Computed values

gaseous TeF4, name: tellurium tetrafluoride
functional: binary-encounter-Bethe (BEB) theory on G0W0 levels//ωB97X-D3(BJ)
remark: not checked against measurements
total electron-impact ionization cross section at 15 eV: 0.105 Å²
total electron-impact ionization cross section at 20 eV: 1.29 Å²
total electron-impact ionization cross section at 30 eV: 3.89 Å²
total electron-impact ionization cross section at 50 eV: 6.68 Å²
total electron-impact ionization cross section at 70 eV: 7.84 Å²
total electron-impact ionization cross section at 100 eV: 8.34 Å²